First-principles data

Calculations on a neutral vacancy on the O sublattice in ZrGe2O6 (P42/mnm) with DFT-r2SCAN yield a vacancy-induced Δμ_tot of 0.00 μB.
In experiments on SrCu2GeS4 (trigonal), the density is 4 g/cm³ (directly measured, not X-ray). With DFT-r2SCAN, we obtain for SrCu2GeS4 (I-42m) a density of 4.23 g/cm^3, a decomposition energy (negative if stable) of 48 meV atom⁻¹ and a crystal binding energy relative to isolated atoms of 4.04 eV/atom.
With DFT-r2SCAN, we obtain for Sr12Lu23InO48 (Cm) a density of 8.38 g/cm^3, a decomposition energy (negative if stable) of 35 meV atom⁻¹ and a crystal binding energy relative to isolated atoms of 6.63 eV/atom.
Measurements on ZnSiP2 (I-42d) find a band gap of 2.07 eV (chalcopyrite). Calculations on chalcopyrite ZnSiP2 (I-42d) with HSE06 with spin-orbit coupling yield a calculated band gap E_g of 1.98 eV.
Calculations on Ra5Nb4O15 (P-3m1) with DFT-HSE06 yield a calculated band gap E_g of 4.14 eV.
With r2SCAN+rVV10, we obtain for HgCdSeS (Cc) a total magnetic moment per atom of 0.00 Bohr magnetons per atom.
Calculations on BaSn2P2 (R-3m) with the study of doping limits (r2SCAN+rVV10, against HSE06's band edges) yield an upper limit of the Fermi level under n-type doping, measured down from the CBM of 0.22 eV, a Fermi-level limit for hole doping, measured upward from the top of the valence band of -1.57 eV and a minimum of the electron and hole doping limits of -1.57 eV.
Calculations on Li3YS3 (R-3) with r2SCAN+rVV10 yield a total magnetic moment per atom of 0.00 Bohr magnetons per atom.
Calculations on a Sc-on-Pa substitution in Li3PaS4 (P2/c) with the study of a defect (r2SCAN, along one configuration coordinate) yield a full width at half-maximum (FWHM) of the defect-related PL band at 300 K of 0.47 eV and a Huang–Rhys parameter S of the defect center of 19.8.
Calculations on LaScCu4 (P6/mmm) with r2SCAN+rVV10 yield a bulk modulus B of 89 GPa.
With r2SCANh, we obtain for ZrSi26C27 (F-43m) a calculated band gap E_g of 2.35 eV.
With DFT-r2SCAN, we obtain for the (112) surface of Cu5As2 (Ibam) a vacuum work function of 4.83 eV.
With DFT-HSE06, we obtain for YAl7C32N16H32Br24 (C2) a calculated band gap E_g of 3.52 eV.
With DFT-r2SCAN, we obtain for Sc2S (R-3m) an atomic volume of 20.6 Å3/atom.
As measured, Ti (P63/mmc) has a density of 4.5 g/cm³ (298 K). Calculations on hexagonal close-packed Ti with DFT-PBEsol yield a density of 4.75 g/cm^3, a decomposition energy (negative if stable) of 14 meV atom⁻¹ and a D(E_F) of 0.95 per eV per atom.
With DFT-r2SCAN, we obtain for the (11-21) surface of NaGaSiO4 (P63) (remark: perhaps lowered by a distortion) a specific surface energy of 1.29 J m⁻².
Calculations on the (12-1) surface of CuGeO3 (P-1) with r2SCAN+U+rVV10 yield a specific surface energy of 1.31 J m⁻².
Experiment gives CoSbTe (marcasite type, Pnnm) a density of 8.11 g/cm³ (298 K, X-ray density). With r2SCAN+rVV10, we obtain for CoSbTe (P213) a density of 8.49 g/cm^3, a decomposition energy (negative if stable) of 37 meV atom⁻¹ and a crystal binding energy relative to isolated atoms of 3.56 eV/atom.
Calculations on Ba7MnRu16O48 (P31m) with DFT-r2SCAN yield a bulk modulus B of 80 GPa.
With r2SCAN+U, we obtain for K2CeMnO4 (P2/m) a ΔH_f of -2.48 eV/atom.
Calculations on TaBSe (R-3m) with r2SCAN+rVV10 yield an atomic volume of 15.0 Å3/atom.
Calculations on CuIn15Te8S16 (Cm) with HSEsol yield a density of 4.44 g/cm^3 and a decomposition energy (negative if stable) of 86 meV atom⁻¹.
Calculations on Ag8Ge4OSe4S7 (P1) with r2SCANh yield a bandgap calculated with spin–orbit coupling (SOC) of 1.48 eV, a density of 5.21 g/cm^3 and a decomposition energy (negative if stable) of 60 meV atom⁻¹.
With r2SCAN+rVV10, we obtain for Mg4Te3Se (Pmm2) a calculated band gap E_g of 2.59 eV.